Simulation summary

According to MEAM (force field), the (110) surface of Pt2Mo-type VNi2 (Immm) (10.2 Å film) has a specific surface energy of 2.00 J/m2. According to DFT (PBEsol), a (10-11)-oriented ditantalum carbide surface (R-3m) (13.2 Å film) (remark: doubtful: the cells may differ in a second way, such as a distortion that only some of them made, so their differences needn't come from the stated change) has a specific surface energy of 2.72 J/m2. According to DFT-LDA, the (100) surface of TiPtSi2 (Pmn21) (3.6 Å film) (remark: doubtful: it includes the strain energy of another functional's geometry) has a specific surface energy of 1.75 J/m2. At the WC level, a (001)-oriented InSc2N3 surface (Immm) (9.6 Å film) (remark: doubtful: it includes the strain energy of another functional's geometry) shows a specific surface energy of 2.70 J/m2. According to DFT (PBEsol), a (100)-oriented ordered In0.4Al0.6As surface (Imm2) (4.1 Å film) has a specific surface energy of 0.58 J/m2. At the DFT (PBEsol) level, the (001) surface of LiCoAs (P4/nmm) (12.1 Å film) shows a specific surface energy of 0.43 J/m2. According to r2SCAN meta-GGA, a (110)-oriented ordered TiSi0.5Ge0.5 surface (P2/m) (6.8 Å film) (remark: doubtful: it includes the strain energy of another functional's geometry) has a specific surface energy of 1.33 J/m2. According to DFT (PBEsol), the (11-20) surface of Zn2SSe (R3m) (7.8 Å film) has a specific surface energy of 0.43 J/m2. According to SevenNet-l3i5 (machine-learned potential), the (10-10) surface of Ni2Ge3 (P-3m1) (10.5 Å film) has a specific surface energy of 0.75 J/m2. Measurements on TiC (Fm-3m) find a mean surface energy of 1.19 J/m² (polycrystal). At the MEAM (force field) level, a (110)-oriented B1 titanium(IV) carbide surface (4.6 Å film) shows a specific surface energy of 3.76 J/m2. According to PW91, a (100)-oriented rutile germanium(IV) oxide surface (11.2 Å film) (remark: doubtful: it includes the strain energy of another functional's geometry) has a specific surface energy of 0.80 J/m2. According to DFT (PBEsol), the (100) surface of TiVO4 (Cmmm) (9.7 Å film) has a specific surface energy of 0.73 J/m2. According to DFT (PBEsol), a (11-20)-oriented InGaSbAs surface (P3m1) (8.7 Å film) (remark: doubtful: it includes the strain energy of another functional's geometry) has a specific surface energy of 0.46 J/m2. According to r2SCAN meta-GGA, a (110)-oriented tetragonal silver indium disulfide surface (4.2 Å film) has a specific surface energy of 0.39 J/m2. According to PET-OMAD-S (machine-learned potential), the (111) surface of antifluorite Mg2Ge (Fm-3m) (18.4 Å film) has a specific surface energy of 0.64 J/m2. According to MACE-MPA-0 (machine-learned potential), a (100)-oriented YNi2Ge2 surface (I4/mmm) (8.1 Å film) has a specific surface energy of 1.36 J/m2. According to DFT (PBEsol), a (11-20)-oriented ordered Hf0.5Zr0.5 surface (P-6m2) (7.9 Å film) has a specific surface energy of 1.92 J/m2. At the r2SCAN meta-GGA level, a (110)-oriented ordered NiGa0.5Al0.5 surface (Fm-3m) (8.1 Å film) shows a specific surface energy of 1.52 J/m2. According to DFT (PBE), a (11-20)-oriented ordered CdSe0.5Te0.5 surface (P3m1) (9.1 Å film) has a specific surface energy of 0.17 J/m2. At the DFT (PBEsol) level, a (100)-oriented tin antimonide surface (Pmna) (9.0 Å film) shows a specific surface energy of 0.39 J/m2. At the r2SCAN meta-GGA level, a (110)-oriented Al2Pd3 surface (I4/mmm) (6.5 Å film) (remark: doubtful: it includes the strain energy of another functional's geometry) shows a specific surface energy of 1.47 J/m2. At the PET-OMat-S+D3(BJ) (machine-learned potential) level, the (010) surface of In2GaAs2Sb (Cm) (6.4 Å film) shows a specific surface energy of 0.63 J/m2. At the DFT (PBEsol) level, the (11-20) surface of InGaAlAs3 (P3m1) (6.2 Å film) (remark: doubtful: it includes the strain energy of another functional's geometry) shows a specific surface energy of 0.70 J/m2. At the DFT (PBEsol) level, a (11-20)-oriented CdZn2SeTe2 surface (P3m1) (6.4 Å film) shows a specific surface energy of 0.28 J/m2.